Calculated properties

- Rb2SbF5 in Cmcm: DFT (r2SCAN) ε$_s$ 7
- SmRbTe$_2$ in R$\bar{3}$m: r2SCAN and r2SCAN+rVV10 ε$_s$ 12
- KZn2(BO3)Cl2 in No. 155: DFT (r2SCAN) ε$_s$ 5
- FeCa$_2$SbO$_6$ in P2$_1$/c: r2SCAN+U and HSE06 ε$_s$ 19
- MgMn4O8 in Pc: r2SCAN+U and HSE06 ε$_s$ 11
- Bi$_2$TeS$_2$ in R3m: r2SCAN and r2SCAN+rVV10 ε$_s$ 62
- VNa$_3$O$_3$S in R3c: DFT (r2SCAN) ε$_s$ 7
- Sr$_6$HoScB$_6$O$_{18}$ in R$\bar{3}$: DFT (r2SCAN) ε$_s$ 11
- CdErCsTe$_3$ in Cmcm: r2SCAN and r2SCAN+rVV10 ε$_s$ 12
- La$_2$O$_2$Te in I4/mmm: DFT (r2SCAN) ε$_s$ 22
- MgBr$_2$ in P$\bar{3}$m1: r2SCAN and r2SCAN+rVV10 ε$_s$ 6
- Al$_{10}$PdBa$_3$O$_{20}$ in C2/m: DFT (r2SCAN) ε$_s$ 10